First-principles data

Task: estimate the AM05 result for Nb2CSb MAX phase (space group P63/mmc).
Answer: enthalpy of formation -0.50 eV atom⁻¹

Task: estimate the rev-vdW-DF2 result for ZnMg3Ge4As8 (space group P1, no. 1) (remark: doubtful: it includes the strain energy of another functional's geometry).
Answer: enthalpy of formation -0.21 eV atom⁻¹

Q: What does HSE06 hybrid DFT give for VTi2B2 (space group P4/mbm, no. 127)?
A: The enthalpy of formation is -0.70 eV atom⁻¹.

Q: What does HSE06 hybrid DFT give for Ta2CO (space group P3m1, no. 156)?
A: The enthalpy of formation is -0.85 eV atom⁻¹.

Q: What does TM give for In2ZnNi6Sc3 (space group Immm, no. 71) (remark: doubtful: it includes the strain energy of another functional's geometry)?
A: The enthalpy of formation is -0.43 eV atom⁻¹.

Task: estimate the r2SCAN meta-GGA result for ZnIn2SnAs4 (space group I-42m).
Answer: enthalpy of formation -0.32 eV atom⁻¹

Task: estimate the TM result for PtKRbC2 (space group P3m1, no. 156).
Answer: enthalpy of formation 0.00 eV atom⁻¹

Q: What does r²SCAN+D4 give for GaBrI2 (space group P-1) (remark: doubtful: it includes the strain energy of another functional's geometry)?
A: The enthalpy of formation is -0.90 eV atom⁻¹.

Q: What does PBEsol+D3(BJ) give for GaAgSe2 (space group P-4m2, no. 115)?
A: The enthalpy of formation is -0.31 eV atom⁻¹.
Measurements on GaAgSe2 (I-42d) find a formation enthalpy of -239.4 kJ/mol (298 K, EMF).

Task: estimate the DFT-LDA result for Ni4YLa3 (space group Cm, no. 8) (remark: doubtful: it includes the strain energy of another functional's geometry).
Answer: enthalpy of formation -0.23 eV atom⁻¹

Q: What does rev-vdW-DF2 give for Ga2Pd2ScBa (space group P-3m1, no. 164)?
A: The enthalpy of formation is -0.76 eV atom⁻¹.

Q: What does HSE06 hybrid DFT give for In2B2AsP3 (space group Pm, no. 6)?
A: The enthalpy of formation is -0.01 eV atom⁻¹.